First-principles data

With HSE06, we obtain for LaPd3RhHg in R3m a density of states within about 0.4 eV of the Fermi energy of 0.366 states/eV per atom. With GAM, we obtain for a Zn substitutional on Ni (Zn(Ni)) (site 1 of 5) in Ni7Pt4Fe5 in Pmmm (Zn doping level: 14.3%) a density of states within about 0.4 eV of the Fermi energy of 0.802 states/eV per atom, a spin polarization near E_F of -65.23 %, a net spin magnetisation per cell of 21.12 Bohr magnetons and a max. atomic spin moment m_s of 3.190 Bohr magnetons. With HSE06, we obtain for a Nb substitutional on Ti (Nb(Ti)) in A15 PtTi3 (sublattice concentration 1/24) a density of states within about 0.4 eV of the Fermi energy of 0.809 states/eV per atom. Calculations on a Cu substitutional on Mn (Cu(Mn)) in Ni4Co2FeMn in P-4m2 (sublattice concentration 1/4) with PBEsol yield a density of states within about 0.4 eV of the Fermi energy of 1.140 states/eV per atom, a spin polarization near E_F of -16.36 %, a net spin magnetisation per cell of 39.91 Bohr magnetons and a max. atomic spin moment m_s of 2.810 Bohr magnetons. With HSE06, we obtain for PdBaP in P-6m2 (remark: doubtful) a density of states within about 0.4 eV of the Fermi energy of 0.534 states/eV per atom. With LDA (VWN), we obtain for ZnPbTi4N2 in P-6m2 a density of states within about 0.4 eV of the Fermi energy of 0.587 states/eV per atom. Calculations on a neutral O monovacancy (V(O)) in infinite-layer barium cuprate (32-atom simulation cell) with PBEsol yield a density of states within about 0.4 eV of the Fermi energy of 0.219 states/eV per atom. With r²SCAN+rVV10, we obtain for Cu3NiSr2Si2 in P3m1 a density of states within about 0.4 eV of the Fermi energy of 0.388 states/eV per atom.